formula & space group & case & functional & remark & result \\
\hline
surface-hydroxylated m-HfO$_2$($\bar{1}$11) (2.3 OH_t and 2.3 OH_br per nm²) & - & C atom (bonded to 3 H and Si; one of 3 alike) of intact adsorbed SiMe3(OH), surface concentration Γ = 0.76 nm⁻² & r2SCAN ΔSCF on r2SCAN+rVV10 geometries & its lab check passed, but had no case like this & E$_B$(C 1s) (adsorbate-free surface E$_{vac}$ = 0, calibrated to one experimental line) 289.38 eV \\
hafnium diboride (HfB$_2$) & P6/mmm & vacancy-mediated rhenium diffusion, replacing hafnium, with a hafnium-site vacancy as its partner & optB86b-vdW on r2SCAN geometries & not checked against measurements; may not be converged with the cell's size & E$_b$(solute–vacancy), with E$_b$ > 0 for attraction 0.79 eV \\
reaction C2H2* → 2 CH* on Al/Cu-terminated η2-CuAl(001) (axes b < c < a) & - & - & optB88-vdW//rev-vdW-DF2 & the same calculation in rev-vdW-DF2 missed its lab check & forward barrier E$_a$,fwd, referenced to the adsorbed reactant 2.24 eV; E$_{TS}$ − E(gas-phase reactant) 0.07 eV \\
bare GaAs(111)B-(2×2) & - & reaction H2S(g) → SH* + H* (dissociative adsorption) at two atoms of one trimer (bare As and bare As), lateral cell area of 1.66 nm² & r2SCAN+rVV10 & - & ZPE contribution to the surface reaction barrier E$_a$, referenced to the adsorbed reactant -0.04 eV; ZPE correction to the transition state energy, referenced to the separated reactants -0.02 eV; zero-point energy correction to the adsorption energy before reaction 0.02 eV \\
Si2N2O & Cmc21 & Zn migration by the interstitial mechanism, path: the lowest for long-range travel along one line, charge +2 & DFT (PBEsol) & not checked against measurements & diffusion energy barrier 0.64 eV; migration volume (positive if pressure raises the barrier) 13.4 Å^3; strain derivative of the migration barrier for biaxial strain in the (001) plane (tensile positive) -174 meV/%; slope of the hopping barrier versus tensile strain for uniaxial loading along [100] 5 meV/% \\
bare (111)-oriented Cu & - & band of the bend of CH bonded to two C and Ru (the 2nd highest in wavenumber of 6 such; one mode per cell) at the reacting site after the step RuCp2 → Ru(C5H5)* + C5H5*, A$_{cell}$ = 0.9 nm² & rev-vdW-DF2 & such values missed their lab check in r2SCAN+rVV10; the product may have lower forms & harmonic normal-mode frequency 1231 cm^-1 \\
C replacing O, with added H, close to the interface of the a-SiO$_2$/a-InGaZnO$_4$ heterostructure, model no. 2 & - & a-SiO$_2$ side of interface 1, d = 1.7 Å & HSE06 hybrid DFT & one site in one model; includes a wider rearrangement of the stack; an unsure charge correction; the passivant doesn't stay bonded at the defect; a nearby site is lower; a lower state of another sort isn't counted; not checked against measurements & binding energy relative to interstitial H 5.0 Å into amorphous SiO$_2$, bound positive, Fermi level at the amorphous InGaZnO$_4$ valence band edge -0.26 eV; binding energy of H relative to interstitial H at 5.0 Å into the amorphous SiO$_2$, positive for bound, E$_F$ at the a-InGaZnO$_4$ midgap -0.26 eV \\
breakdown of CHCHCCO already adsorbed on rhodium (100) into CHCHC* and CO* & - & - & optB88-vdW//rev-vdW-DF2 & the same calculation in rev-vdW-DF2 missed its lab check & forward barrier E$_a$,fwd, referenced to the adsorbed reactant 0.53 eV \\